r²SCAN+rVV10 predicts that the Si-terminated fluorite NiSi2(111) / one sheet of graphene / Si-terminated fluorite NiSi2(111) junction (listed from the bottom up, matched at 3:7:3 surface cells, strained by up to 0.7%, each crystal's close-packed rows turned from the last one's by 11° then 11°, the two leads aligned, taking the sheet's zigzag rows) (remark: an idealized interface) has an area-normalized net Bader charge of the bottom NiSi<sub>2</sub> slab of 0.1 e/nm², a net Bader charge per area of the graphene of -0.1 e/nm² and a net Bader charge per area σ<sub>Bader</sub> of the upper NiSi<sub>2</sub> of 0.1 e/nm².